1. CsRb2GeF7 (space group P4/mbm): DFT (r2SCAN) V/N 17.9 A^3/atom
2. Y2NiFeO6 (space group P21/c): r2SCAN+U V/N 11.0 A^3/atom
3. Al1 Hf4 Si4 (space group C2/m, monoclinic): DFT (r2SCAN) V/N 16.7 A^3/atom
4. Ir2 O12 Sm5 (space group C2/m, monoclinic): DFT (r2SCAN) V/N 14.1 A^3/atom
5. S2 Sc1 Y1 (space group R3m, rhombohedral): DFT (r2SCAN) V/N 19.6 A^3/atom
6. NaTi2(PO4)3 (space group R-3c): DFT (r2SCAN) V/N 12.7 A^3/atom
7. Ba1 F8 Pu1 Rb2 (space group I-4m2, tetragonal): DFT (r2SCAN) V/N 18.7 A^3/atom
8. Cl8 Pb2 Sn1 Sr1 (space group Pmmm, orthorhombic): r2SCAN+rVV10 V/N 27.8 A^3/atom
9. Br2 S2 Sm1 Y1 (space group Pmm2, orthorhombic): r2SCAN+rVV10 V/N 29.8 A^3/atom
10. Ge2 Ni4 Y1 (space group P4_2/mnm, tetragonal): DFT (r2SCAN) V/N 13.9 A^3/atom
11. Np2H2TeS (space group P-3m1): DFT (r2SCAN) V/N 18.8 A^3/atom
12. C26H24Cl2FeN8O10S2 (space group P-1, triclinic): r2SCAN+rVV10 V/N 10.1 A^3/atom
13. Ni1 Pb3 Zr5 (space group P6_3/mcm, hexagonal): DFT (r2SCAN) V/N 21.8 A^3/atom
14. MgCu2Zn3 (space group Cmcm): DFT (r2SCAN) V/N 15.0 A^3/atom
15. F3 Na1 O8 Pr2 S2 (space group C2/c, monoclinic): DFT (r2SCAN) V/N 12.6 A^3/atom
16. Sr2Ni4ZnGe3 (space group P-4m2): DFT (r2SCAN) V/N 17.2 A^3/atom